Calculated properties

trigonal Mo6BC2 (P-31m, trigonal) by DFT (r2SCAN) -> volume 12.7 Å³ per atom
monoclinic GaLiTeS (Cc, monoclinic) by hybrid DFT (HSE06) -> calculated least direct gap 3.04 eV, calculated band gap with spin-orbit coupling 2.94 eV
orthorhombic intermetallic HfTiNi (Ima2, orthorhombic) by phonons alone in PBEsol, at 300 K -> mean free path of electrons at 300 K 2.3 nm
elpasolite BiNaCs2Cl6 by r2SCAN+rVV10 -> density 3.78 g/cm³, energy above competing phases -12 meV/atom, cohesive energy 3.25 eV/atom
monoclinic Ti2O3(OH)2·2H2O (C2/m, monoclinic) by r2SCAN+rVV10 -> calculated band gap 3.40 eV
orthorhombic LuTcB4 (lutetium technetium boride) (Cmmm, orthorhombic) by DFT (r2SCAN) -> volume 10.0 Å³ per atom
hexagonal SrPtAs (strontium platinum arsenide) (P63/mmc, hexagonal) by DFT (PBEsol) -> net moment 0.00 μB per atom
Lu3Pd3Bi2As (P-62m) by a learned potential, at 300 K with vibrations, on a structure that the potential relaxed and DFT didn't -> volume at 300 K with vibrations by a learned potential 21.15 Å³ per atom
Ti2N2IBr (Pmm2) by r2SCAN+D4 -> density 4.64 g/cm³, energy above competing phases 6 meV/atom
tetragonal LaOI (P4/nmm, tetragonal) by DFT (r2SCAN) -> net moment 0.00 μB per atom
monoclinic Pb3V2O8 (lead vanadium oxide) (C2/c, monoclinic) by r2SCAN+rVV10 -> density 7.28 g/cm³, energy above competing phases 7 meV/atom, cohesive energy 5.33 eV/atom
Rb2AuSb (Cmcm) by hybrid DFT (HSE06) -> calculated band gap 1.67 eV